First-principles data

a B_Si substituent at a Si dangling-bond site with three N back-bonds near the Si3N4/polar-GaN interfaces (1.0 Å from the N-face GaN (000-1) interface (interface 2) into the amorphous Si3N4) was studied in HSE06 (remark: one site in one model; not checked against measurements), where its passivation reaction energy (negative if exothermic) exchanging atoms with α-rhombohedral B and Si (Fermi level at mid-gap of GaN) equals 0.51 eV.